* HfWO5 [Cc]: SevenNet-l3i5 (machine-learned potential) (remark: without LO-TO splitting) highest optical phonon frequency at Γ 916 cm⁻¹
* Nb2WMoS8 [Cm], uniaxially strained by -4.5% along [001]: PBE+D3(BJ) theoretical band gap 0.00 eV
* Mg3Zn5Se8 [Pm]: r²SCAN directionally averaged hole effective mass (harmonic mean) 0.414 m0
* Zn2SeTe [P3m1], uniaxially strained by +1% along [0001]: GGA-PBE (remark: without LO-TO splitting) highest optical phonon frequency at Γ 193 cm⁻¹